Calculated properties

When Cs2Na3TaO5 (space group C2/c) (temperature: 300) is calculated with r2SCAN, the r2SCAN Boltzmann-transport lattice thermal conductivity κl along the best-conducting direction at 300 K is 1.62 W/m·K, the mean κ_lat at 300 K with no phonon–isotope scattering (r2SCAN phonon BTE) is 1.13 W/m·K, the four-phonon (4ph) share of scattering among the phonons responsible for heat transport at 300 K from the Peierls–Boltzmann equation in r2SCAN is 11 % and the r2SCAN BTE mean free path Λ50 at 50% thermal conductivity accumulation at 300 K is 7.8 nm. We ran r2SCAN on Sr3Rh(CN)3 (space group P6_3/m) (temperature: 300) and found that its r2SCAN Boltzmann-transport lattice thermal conductivity κl along the best-conducting direction at 300 K is 2.39 W/m·K, its lowest principal lattice thermal conductivity at 300 K from the phonon Boltzmann equation with r2SCAN force constants is 1.40 W/m·K, its highest-to-lowest directional ratio of lattice thermal conductivity κl at 300 K obtained by solving the BTE with r2SCAN force constants is 1.71, its mean κ_lat at 300 K with no phonon–isotope scattering (r2SCAN phonon BTE) is 1.73 W/m·K, its mode-averaged phonon linewidth normalized by frequency at 300 K with the r2SCAN meta-GGA is 4.8 % and its wave-like tunneling fraction of the lattice thermal conductivity at 300 K calculated with r2SCAN is 14 %. We ran r2SCAN on CuCdGaS3 (space group Cm) and found that its r2SCAN Boltzmann-transport lattice thermal conductivity κl along the best-conducting direction at 300 K is 7.28 W/m·K, its r2SCAN BTE mean free path Λ50 at 50% thermal conductivity accumulation at 300 K is 124.3 nm, its mean κ_lat at 300 K with no phonon–isotope scattering (r2SCAN phonon BTE) is 6.37 W/m·K and its four-phonon (4ph) share of scattering among the phonons responsible for heat transport at 300 K from the Peierls–Boltzmann equation in r2SCAN is 18 %. We ran r2SCAN on AlTaO4 (space group I41md) (temperature: 300) and found that its r2SCAN Boltzmann-transport lattice thermal conductivity κl along the best-conducting direction at 300 K is 11.18 W/m·K, its mean κ_lat at 300 K with no phonon–isotope scattering (r2SCAN phonon BTE) is 10.89 W/m·K, its four-phonon (4ph) share of scattering among the phonons responsible for heat transport at 300 K from the Peierls–Boltzmann equation in r2SCAN is 5 % and its r2SCAN BTE mean free path Λ50 at 50% thermal conductivity accumulation at 300 K is 39.7 nm. We ran r2SCAN on CoRh(BO3)2 (space group R-3) (temperature: 300, grain: 20) and found that its r2SCAN Boltzmann-transport lattice thermal conductivity κl along the best-conducting direction at 300 K is 64.44 W/m·K, its mean κ_lat at 300 K with no phonon–isotope scattering (r2SCAN phonon BTE) is 60.21 W/m·K, its four-phonon (4ph) share of scattering among the phonons responsible for heat transport at 300 K from the Peierls–Boltzmann equation in r2SCAN is 2 % and its r2SCAN BTE mean free path Λ50 at 50% thermal conductivity accumulation at 300 K is 163.2 nm. We ran r2SCAN on cubic yttrium oxide (space group Ia-3) (temperature: 300) and found that its r2SCAN Boltzmann-transport lattice thermal conductivity κl along the best-conducting direction at 300 K is 13.19 W/m·K, its mean κ_lat at 300 K with no phonon–isotope scattering (r2SCAN phonon BTE) is 13.26 W/m·K, its four-phonon (4ph) share of scattering among the phonons responsible for heat transport at 300 K from the Peierls–Boltzmann equation in r2SCAN is 2 % and its r2SCAN BTE mean free path Λ50 at 50% thermal conductivity accumulation at 300 K is 128.9 nm. We ran r2SCAN on zirconia (ZrO2) (space group Pbcn) (temperature: 300) and found that its r2SCAN Boltzmann-transport lattice thermal conductivity κl along the best-conducting direction at 300 K is 8.58 W/m·K, its lowest principal lattice thermal conductivity at 300 K from the phonon Boltzmann equation with r2SCAN force constants is 5.56 W/m·K, its highest-to-lowest directional ratio of lattice thermal conductivity κl at 300 K obtained by solving the BTE with r2SCAN force constants is 1.55, its mean κ_lat at 300 K with no phonon–isotope scattering (r2SCAN phonon BTE) is 7.46 W/m·K, its mode-averaged phonon linewidth normalized by frequency at 300 K with the r2SCAN meta-GGA is 2.0 % and its fraction of the phonon thermal conductivity carried by interband tunneling at 300 K (r2SCAN BTE) is 6 %. When K2PtS2 (space group Immm) is calculated with r2SCAN, the r2SCAN Boltzmann-transport lattice thermal conductivity κl along the best-conducting direction at 300 K is 8.01 W/m·K, the r2SCAN BTE mean free path Λ50 at 50% thermal conductivity accumulation at 300 K is 15.5 nm, the mean κ_lat at 300 K with no phonon–isotope scattering (r2SCAN phonon BTE) is 3.89 W/m·K and the four-phonon (4ph) share of scattering among the phonons responsible for heat transport at 300 K from the Peierls–Boltzmann equation in r2SCAN is 12 %. We ran r2SCAN on Li2CaHfF8 (space group I-4) and found that its r2SCAN Boltzmann-transport lattice thermal conductivity κl along the best-conducting direction at 300 K is 4.17 W/m·K, its r2SCAN BTE mean free path Λ50 at 50% thermal conductivity accumulation at 300 K is 34.4 nm, its mean κ_lat at 300 K with no phonon–isotope scattering (r2SCAN phonon BTE) is 3.95 W/m·K and its four-phonon (4ph) share of scattering among the phonons responsible for heat transport at 300 K from the Peierls–Boltzmann equation in r2SCAN is 7 %. We ran r²SCAN+rVV10 on ordered AcBr2.5Cl0.5 (space group Amm2) (temperature: 300) and found that its r2SCAN Boltzmann-transport lattice thermal conductivity κl along the best-conducting direction at 300 K is 1.67 W/m·K, its lowest principal lattice thermal conductivity at 300 K from the phonon Boltzmann equation with r2SCAN force constants is 0.52 W/m·K, its highest-to-lowest directional ratio of lattice thermal conductivity κl at 300 K obtained by solving the BTE with r2SCAN force constants is 3.18, its mean κ_lat at 300 K with no phonon–isotope scattering (r2SCAN phonon BTE) is 1.28 W/m·K, its average phonon broadening relative to mode frequency at 300 K from the BTE with the r2SCAN functional is 2.8 % and its fraction of the phonon thermal conductivity carried by interband tunneling at 300 K (r2SCAN BTE) is 8 %. When SmThN2Br (space group P3m1) (temperature: 300) is calculated with r2SCAN, the r2SCAN Boltzmann-transport lattice thermal conductivity κl along the best-conducting direction at 300 K is 11.50 W/m·K, the mean κ_lat at 300 K with no phonon–isotope scattering (r2SCAN phonon BTE) is 8.61 W/m·K, the four-phonon (4ph) share of scattering among the phonons responsible for heat transport at 300 K from the Peierls–Boltzmann equation in r2SCAN is 12 % and the r2SCAN BTE mean free path Λ50 at 50% thermal conductivity accumulation at 300 K is 38.0 nm. When cadmium dolomite (MgCd(CO3)2) (temperature: 300) is calculated with r2SCAN, the r2SCAN Boltzmann-transport lattice thermal conductivity κl along the best-conducting direction at 300 K is 6.76 W/m·K, the mean κ_lat at 300 K with no phonon–isotope scattering (r2SCAN phonon BTE) is 6.44 W/m·K, the four-phonon (4ph) share of scattering among the phonons responsible for heat transport at 300 K from the Peierls–Boltzmann equation in r2SCAN is 9 % and the r2SCAN BTE mean free path Λ50 at 50% thermal conductivity accumulation at 300 K is 24.8 nm. We ran r2SCAN on PbHf(BO3)2 (space group R-3) (temperature: 300) and found that its r2SCAN Boltzmann-transport lattice thermal conductivity κl along the best-conducting direction at 300 K is 2.80 W/m·K, its lowest principal lattice thermal conductivity at 300 K from the phonon Boltzmann equation with r2SCAN force constants is 1.82 W/m·K, its highest-to-lowest directional ratio of lattice thermal conductivity κl at 300 K obtained by solving the BTE with r2SCAN force constants is 1.54, its mean κ_lat at 300 K with no phonon–isotope scattering (r2SCAN phonon BTE) is 2.53 W/m·K, its mode-averaged phonon linewidth normalized by frequency at 300 K with the r2SCAN meta-GGA is 3.2 % and its r2SCAN BTE mean free path Λ50 at 50% thermal conductivity accumulation at 300 K is 5.6 nm. When CsP (space group P212121) (temperature: 300) is calculated with r²SCAN+rVV10, the r2SCAN Boltzmann-transport lattice thermal conductivity κl along the best-conducting direction at 300 K is 0.97 W/m·K, the lowest principal lattice thermal conductivity at 300 K from the phonon Boltzmann equation with r2SCAN force constants is 0.32 W/m·K, the highest-to-lowest directional ratio of lattice thermal conductivity κl at 300 K obtained by solving the BTE with r2SCAN force constants is 3.06, the mean κ_lat at 300 K with no phonon–isotope scattering (r2SCAN phonon BTE) is 0.54 W/m·K, the mean phonon Γ/ω (r2SCAN+vdW, 300 K) is 3.9 % and the relative coherence contribution to the lattice thermal conductivity at 300 K (dispersion-corrected r2SCAN) is 16 %. When Ca3Bi2Ge3O12 (space group Ia-3d) (temperature: 300) is calculated with r2SCAN, the r2SCAN Boltzmann-transport lattice thermal conductivity κl along the best-conducting direction at 300 K is 1.61 W/m·K, the mean κ_lat at 300 K with no phonon–isotope scattering (r2SCAN phonon BTE) is 1.62 W/m·K, the four-phonon (4ph) share of scattering among the phonons responsible for heat transport at 300 K from the Peierls–Boltzmann equation in r2SCAN is 7 % and the r2SCAN BTE mean free path Λ50 at 50% thermal conductivity accumulation at 300 K is 8.4 nm. We ran r2SCAN on spinel MgRh2O4 (temperature: 300, grain: 20) and found that its r2SCAN Boltzmann-transport lattice thermal conductivity κl along the best-conducting direction at 300 K is 55.90 W/m·K, its mean κ_lat at 300 K with no phonon–isotope scattering (r2SCAN phonon BTE) is 56.19 W/m·K, its four-phonon (4ph) share of scattering among the phonons responsible for heat transport at 300 K from the Peierls–Boltzmann equation in r2SCAN is 3 % and its r2SCAN BTE mean free path Λ50 at 50% thermal conductivity accumulation at 300 K is 204.8 nm.